DFT results

With HSE06, we obtain for a (0001) film of Fe (about 8 Å thick, with Ag for the outermost Fe) (remark: doubtful) a work function of 4.60 eV.
Calculations on a neutral H interstitial defect (H_{i}) in D019 Mg3Y (24-atom supercell, Y-rich conditions) with HSE06 (remark: doubtful: it includes the strain energy of another functional's geometry) yield a formation energy of -0.51 eV.
With r2SCAN, we obtain for S substituting for P (S_{P}) in tetragonal Pd5CdP [P4/mmm, tetragonal] (1 in every 4 substituted) a substitution energy of 1.00 eV.
Calculations on the orthorhombic CdHg4SSe4 (100) surface [Imm2, orthorhombic] (film thickness 8.6 Å) with HSE06 yield a theoretical band gap of 1.39 eV.
Calculations on orthorhombic Ti2V4Co5Ir [Imm2, orthorhombic] with SOGGA yield a density of states within about 0.4 eV of the Fermi level of 1.093 states/eV per atom, a spin polarisation near the Fermi level of 37.00 % and a largest spin moment on one atom of 1.218 μB.
Calculations on Si substituting for Ga (Si_{Ga}) in monoclinic CsGaSe2 [C2/c, monoclinic] (1 in every 8 substituted) with WC (remark: doubtful: it includes the strain energy of another functional's geometry) yield a substitution energy of 1.70 eV.
Calculations on Cs4CdFeF8 [Cmmm] with PBE0 yield a theoretical band gap of 3.88 eV.
With r2SCAN+SOC, we obtain for the orthorhombic Pd5Sn (010) surface [Cmmm, orthorhombic] (film thickness 11.4 Å) (remark: doubtful: it includes the strain energy of another functional's geometry) a surface energy of 1.67 J/m².